Formula & Case & Method & Remark & Result \\
\hline
β-phase Si$_3$N$_4$ (0001) surface with areal densities of 6.0 NH$_2$/nm² and 6.0 NH/nm² & band of the symmetric N-H stretch of NH2 bonded to Hf and N (one mode per cell) at the reacting site after the step N-HfCl3* + N2H4 → N-HfCl2(NHNH2)* + HCl (earlier: HfCl4 binds at N-H and loses Cl as HCl), 1.5 nm² cell & DFT-PBEsol & not checked against measurements; the product may have lower forms; rough, from few k-points & IR intensity per cell summed over both in-plane directions 29 km/mol \\
OH-terminated α-cristobalite SiO$_2$(101) with 4.9 single Si-OH groups per nm² & band of the bend of OH bonded to Si (mixed with the Si-O stretch of OH bonded to Si; motion of the slab's own bonds; 2 modes per cell) at the reacting site before the step O-H* + MoCl5 → O-MoCl4* + HCl, 1.6 nm² cell & r²SCAN+rVV10 & not checked against measurements & IR intensity per cell with the field normal to the surface 2.9 km/mol \\
Si(110) covered with hydrogen except at the reacting site & band of the antisymmetric deformation of SnH3 bonded to Si (2 modes per cell) at the reacting site after the step SnH4(g) → SnH3* + H* (at two bonded surface atoms (bare Si and bare Si)), 1.3 nm² cell & r²SCAN+rVV10 & not checked against measurements; the product may have lower forms & IR intensity per cell with the field normal to the surface 3.0 km/mol \\